Fm-3m AcH2(111) on Fm-3m LiCl(100), fit 2
functional: r²SCAN+rVV10 with HSE06 band edges
remark: this method failed a lab check: a barrier's change between two metals on one substrate
electron barrier: 2.32 eV
hole barrier: 5.57 eV

Pm-3m TbZn(100) on P2/c InTaO4(010)
functional: r²SCAN+rVV10 with HSE06 band edges
remark: this method failed a lab check: a barrier's change between two metals on one substrate; 4f levels left out
electron barrier: 0.625 eV
hole barrier: 4.73 eV

In(001) [I4/mmm]/SrO(100) [Fm-3m] stack
functional: r²SCAN+rVV10 with HSE06 band edges
remark: this method failed a lab check: a barrier's change between two metals on one substrate
electron barrier: 1.59 eV
hole barrier: 3.18 eV

MoTe2(001) [P2_1/m]/MgS(100) [Fm-3m] stack
functional: r²SCAN+rVV10 with HSE06 band edges
remark: this method failed a lab check: a barrier's change between two metals on one substrate
electron barrier: 2.63 eV
hole barrier: 1.20 eV

P-3m1 NiTe2(0001) on Fm-3m CdO(100)
functional: r²SCAN+rVV10 with HSE06 band edges
remark: this method failed a lab check: a barrier's change between two metals on one substrate
electron barrier: -0.183 eV
hole barrier: 1.06 eV

ErAs contact on GaP(001)
functional: r²SCAN with HSE06 band edges
remark: this method failed a lab check: a barrier's change between two contacts on one III–V crystal; this method failed a lab check: a barrier's change between two nitrides or other such compounds on Si or Ge; 4f levels left out
electron barrier: 1.05 eV
hole barrier: 1.18 eV

IrO2(110) [P4_2/mnm]/ZnF2(110) [P4_2/mnm] stack
functional: r²SCAN+rVV10 with HSE06 band edges
remark: this method failed a lab check: a barrier's change between two metals on one substrate
electron barrier: 2.17 eV
hole barrier: 3.99 eV

Al(111) [Fm-3m]/La2O2S(0001) [P-3m1] stack, fit 4
functional: r²SCAN+rVV10 with HSE06 band edges
remark: this method failed a lab check: a barrier's change between two metals on one substrate
electron barrier: 0.769 eV
hole barrier: 3.31 eV

NbSi2 contact on InAlAs2(110)
functional: r²SCAN with HSE06 band edges
remark: this method failed a lab check: a barrier's change between two contacts on one III–V crystal; this method failed a lab check: a barrier's change between two nitrides or other such compounds on Si or Ge
electron barrier: 0.520 eV
hole barrier: 0.840 eV

TaSe2/MoS2 monolayer junction
functional: r²SCAN+rVV10 with HSE06 band edges
remark: this method failed a lab check: a barrier's change between two contacts, against spectra
electron barrier: 1.32 eV
hole barrier: 0.754 eV

Nb on InGaAs2(110)
functional: r²SCAN with HSE06 band edges
remark: this method failed a lab check: a barrier's change between two contacts on one III–V crystal; this method failed a lab check: a barrier's change between two nitrides or other such compounds on Si or Ge
electron barrier: -0.0926 eV
hole barrier: 0.612 eV

Pbcn Mo2C(010) on P42/mnm ZnF2(100)
functional: r²SCAN+rVV10 with HSE06 band edges
remark: this method failed a lab check: a barrier's change between two metals on one substrate
electron barrier: 1.65 eV
hole barrier: 4.51 eV

C2/m CuAl(001) on F-43m ZnTe(100), fit 2
functional: r²SCAN+rVV10 with HSE06 band edges
remark: this method failed a lab check: a barrier's change between two metals on one substrate
electron barrier: 1.29 eV
hole barrier: 0.743 eV

I4/mcm Ni2B(211) on F-43m ZnS(110)
functional: r²SCAN+rVV10 with HSE06 band edges
remark: this method failed a lab check: a barrier's change between two metals on one substrate
electron barrier: 1.41 eV
hole barrier: 2.00 eV

I4/m Zr5Te4(110) on P21/c Ba2Bi2O5(100)
functional: r²SCAN+rVV10 with HSE06 band edges
remark: this method failed a lab check: a barrier's change between two metals on one substrate
electron barrier: -0.0554 eV
hole barrier: 2.78 eV

Ba2Nb5O9(001) [P4/mmm]/BaZrO3(100) [Pm-3m] stack
functional: r²SCAN+rVV10 with HSE06 band edges
remark: this method failed a lab check: a barrier's change between two metals on one substrate
electron barrier: 1.31 eV
hole barrier: 3.37 eV

NiB(010) [Cmcm]/HfO2(11-1) [P2_1/c] stack, fit 2
functional: r²SCAN+rVV10 with HSE06 band edges
remark: this method failed a lab check: a barrier's change between two metals on one substrate
electron barrier: 2.23 eV
hole barrier: 3.44 eV

TmIn3(111) [Pm-3m]/GaN(0001)A [P6_3mc] stack
functional: r²SCAN+rVV10 with HSE06 band edges
remark: this method failed a lab check: a barrier's change between two metals on one substrate; 4f levels left out
electron barrier: 1.34 eV
hole barrier: 1.86 eV

WSi2(001) [I4/mmm]/AlGaN2(010) [Pmc2_1] [wurtzite (10-10)] stack
functional: r²SCAN+rVV10 with HSE06 band edges
remark: this method failed a lab check: a barrier's change between two metals on one substrate
electron barrier: 1.64 eV
hole barrier: 2.75 eV

Ti5Te4(100) [I4/m]/Ba3As2O8(0001) [R-3m] stack
functional: r²SCAN+rVV10 with HSE06 band edges
remark: this method failed a lab check: a barrier's change between two metals on one substrate
electron barrier: 3.76 eV
hole barrier: 2.51 eV

MgAg(100) [Pm-3m]/CaO(100) [Fm-3m] stack
functional: r²SCAN+rVV10 with HSE06 band edges
remark: this method failed a lab check: a barrier's change between two metals on one substrate
electron barrier: 0.492 eV
hole barrier: 4.82 eV

Na on ZnS(110)
functional: r²SCAN with HSE06 band edges
remark: this method failed a lab check: a barrier's change between two contacts on one III–V crystal; this method failed a lab check: a barrier's change between two nitrides or other such compounds on Si or Ge
electron barrier: 0.388 eV
hole barrier: 2.97 eV

Ru4Si3(001) [Pnma]/ThO2(111) [Fm-3m] stack
functional: r²SCAN+rVV10 with HSE06 band edges
remark: this method failed a lab check: a barrier's change between two metals on one substrate
electron barrier: 2.16 eV
hole barrier: 3.87 eV

Al(110) [Fm-3m]/TlBr(110) [Pm-3m] stack, fit 3
functional: r²SCAN+rVV10 with HSE06 band edges
remark: this method failed a lab check: a barrier's change between two metals on one substrate
electron barrier: -0.0654 eV
hole barrier: 1.92 eV